Computed values

Within r²SCAN+D3(BJ)-ATM, YRuRh₂C (yttrium ruthenium rhodium carbide) (space group P4/mmm, tetragonal) is found to have a volume of 14.2 Å³/atom.